Simulation summary

hexagonal molybdenum phosphide [P-6m2, No. 187], B bound to the Mo vacancy; r²SCAN+rVV10 on rescaled r²SCAN geometries (remark: not checked against measurements); log10 of the vacancies per host atom needed to trap half of the B (100 °C): -12.2; log10 of the vacancies per host atom needed to trap half of the B (400 °C): -7.2; log10 of the vacancies per host atom needed to trap half of the B (800 °C): -4.9